DFT results

compound, space group, system, method, result
Co2OsAl3, P-3m1, -, r²SCAN, density 8.88 g/cm3; E_hull (compound itself excluded from the hull) 7 meV per atom; atomization energy per atom 5.23 eV per atom; density of states at the Fermi level 0.20 per eV per atom
Ti3C2Bi, P63/mmc, -, r²SCAN, density 7.48 g/cm3; E_hull (compound itself excluded from the hull) 53 meV per atom; atomization energy per atom 6.00 eV per atom; density of states at the Fermi level 0.49 per eV per atom
Mo5N6, "P6322, hexagonal", ISPIN = 1, r2SCAN+rVV10, density 8.22 g/cm3; atomization energy per atom 6.00 eV per atom; density of states at the Fermi level 0.05 per eV per atom
NiPb2Bi2, "P4bm, tetragonal", -, r²SCAN, density 10.98 g/cm3; E_hull (compound itself excluded from the hull) 83 meV per atom; atomization energy per atom 2.91 eV per atom; density of states at the Fermi level 0.46 per eV per atom